Formula, Space group, System, Theory, Remark, Result
"hydroxylated α-Al2O3(0001), with 5.1 terminal OH and 5.1 bridging OH per nm²", -, "surface O atom (bonded to 3 Al; 2.4 Å below the adsorbate-free surface's top heavy atom) beside reacted HCl (split into Cl (with no bond to the surface) and H (on O)), coverage 0.73 per nm²", PBEsol ΔSCF on r²SCAN+rVV10 geometries, "its lab check passed, but had no case like this; other products may be lower", "O 1s BE (vs. E_vac of the adsorbate-free surface, one-point calibration to experiment) 536.19 eV; O 1s chemical shift referenced to the substrate's own O 1s line -0.32 eV"
β-phase Si3N4(10-10) with 4.5 NH2 and 4.5 NH per square nanometre and WF6 adsorbed on it, -, "coverage 0.76 per nm², intact", rev-vdW-DF2//r²SCAN+rVV10, not checked against measurements; a bond of the surface opens, "adsorption energy, defined as E(adsorbate/surface) − E(surface) − E(free adsorbate) -1.00 eV"
second transition state in the aqueous oxidation of the Ge-Si bond of GeH(SiH3)(OH)-SiH3 (a cluster model of SiGe) by H2O2 with NH3, -, "3 further explicit waters, etchant at 1 mol/L, its parts already together, multistep oxidation; at this point: Ge-O forms, Ge-Si breaks, O-O breaks and 2 H transfers", B3LYP-D4/C-PCM, -, "germanium–silicon separation along the bond to the leaving group 2.789 Å; imaginary-mode frequency ν_i (magnitude) 405 cm-1; interatomic distance r(Ge-O) for the developing bond 2.663 Å; ∠(forming bond, bond to LG) 37 deg"
W_Zn + H near the interface of amorphous Al2O3 on amorphous InGaZn4O7, -, 0.0 Å into the amorphous Al2O3 from interface 1, DFT-HSE06, one site in one model; the passivant doesn't stay bonded at the defect; its depth differs with its charge; not checked against measurements, "energy gain on capture of a free H atom (positive if bound) without change of the charge state +4 2.68 eV; energy gain on capture of a free H atom (positive if bound) without change of the charge state +3 2.38 eV; energy gain on capture of a free H atom (positive if bound) without change of the charge state +1 1.61 eV; detachment energy of hydrogen as a free atom when the Fermi level lies at the valence band edge of amorphous InGaZn4O7 4.50 eV; energy released on binding a free H atom, with the Fermi level at mid-gap of amorphous InGaZn4O7 3.26 eV; hydrogen binding energy (positive when bound, relative to the free atom) for E_F at the bottom of the conduction band of amorphous InGaZn4O7 2.38 eV"
monoclinic indium gallium zinc oxide, #10, "N_O–N_O pair, Ga and Zn ordered in rows, charge +1, spin 1/2, on the O site with 2 Ga and 2 Zn at a mean 1.99 Å and the O site with 2 Ga and 2 Zn at a mean 1.99 Å, about C2h symmetry, nucleus: Zn with 4 O at 1.97 to 2.25 Å and 1 N at 2.29 Å, 2.29 Å from the atom with the most spin, mean of 4 alike", DD-PBE0 on HSE06 geometries, the isotropic part lacks core polarization, ⁶⁷Zn isotropic hyperfine interaction A_iso 18.5 MHz; axial component (A∥ − A_iso)/2 of the ⁶⁷Zn hyperfine tensor 2.38 MHz
atomic C on the stepped Rh(211) surface, -, "1.4 C atoms/nm², most stable site", r²SCAN+rVV10 on rescaled rev-vdW-DF2 geometries, the same calculation in rev-vdW-DF2 missed its lab check on pure metals; the slab may have a lower magnetic state, adsorption energy E_ads of C referenced to CH4(g) − 2 H2(g) (negative when exothermic) 1.01 eV
reactant complex of the protolysis reaction Al(N(CH3)2)3 + N2H4 → Al(N(CH3)2)2(NH2NH) + HN(CH3)2 in the gas phase, -, singlet, PBE0-D3(BJ)//ωB97X-D3(BJ), not checked against measurements, enthalpy change from the free reactants at 298 K -98.1 kJ/mol
anatase TiO2, I41/amd, "Mn on Ti's site, net spin 3 μB at charge 0 and 4 μB at charge -1", HISS, "the host also self-traps holes; such barriers missed their lab check, and real ones can be far lower", classical hole capture barrier at charge -1 from the configuration coordinate diagram 0.38 eV; Marcus barrier for hole capture in charge state -1 0.29 eV